DFT results

SnGeS$_{2}$Se$_{2}$ [Cm, no. 8] was studied in rev-vdW-DF2, where its volume equals 23 Å³/atom.